DFT results

At the r2SCAN level, Hf-substituted GaN (P63mc, Ga-site dopant fraction 2.78%, dopant concentration 1.2×10²¹ cm⁻³) (ordered array of charge-neutral dopants, undoped r2SCAN cell parameters, dopant point group 3m) (remark: not checked against measurements) shows an avg. NN bond length at the Hf atom of 2.026 Å, a shortest nearest-neighbour bond length at the hafnium atom of 2.024 Å, a d_max(Hf–NN) of 2.034 Å, a displacement of the Hf atom from its ideal lattice site of 0.04 Å and an average bond length of the replaced host atom before doping of 1.948 Å.